gas-phase dissociation MgCpBr⁻ → MgCp⁻ + Br
functional: ωB97M-V//ωB97X-D3(BJ)
remark: not checked against measurements
dissociation energy at 0 K: 3.54 eV

the gas-phase dissociation Si(OMe)3(OCH2CF3)⁺ → Si(OMe)3⁺ + OCH2CF3
functional: ωB97M-V//ωB97X-D3(BJ)
remark: not checked against measurements
dissociation energy at 0 K: 1.68 eV

gas-phase bond cleavage in WH$_{2}$Cl$_{4}$⁻ yielding WH$_{2}$Cl$_{3}$ + Cl⁻
functional: ωB97M-V//ωB97X-D3(BJ)
remark: not checked against measurements; a structure keeps a stray imaginary mode
dissociation energy at 0 K: 2.51 eV

gas-phase fragmentation of ZrCl$_{2}$Br$_{2}$⁺ to Cl⁺ and neutral ZrClBr$_{2}$
functional: ωB97M-V//ωB97X-D3(BJ)
remark: not checked against measurements
dissociation energy at 0 K: 7.37 eV

gas-phase fragmentation of Si(SiH$_{3}$)F$_{2}$⁺ to F⁺ and neutral Si(SiH$_{3}$)F
functional: ωB97M-V//ωB97X-D3(BJ)
remark: not checked against measurements
dissociation energy at 0 K: 15.37 eV

TaCl$_{2}$⁻ + OH dissociation channel of gas-phase TaCl$_{2}$(OH)⁻
functional: ωB97M-V//ωB97X-D3(BJ)
remark: not checked against measurements; a ground state's spin is unsure
dissociation energy at 0 K: 4.74 eV

the gas-phase dissociation TaF2Cl3⁻ → TaFCl3⁻ + F
functional: ωB97M-V//ωB97X-D3(BJ)
remark: not checked against measurements; spin-contaminated
dissociation energy at 0 K: 5.96 eV

unimolecular decomposition of the free TaH$_{2}$Cl cation to Cl + TaH$_{2}$⁺
functional: ωB97M-V//ωB97X-D3(BJ)
remark: not checked against measurements
dissociation energy at 0 K: 4.86 eV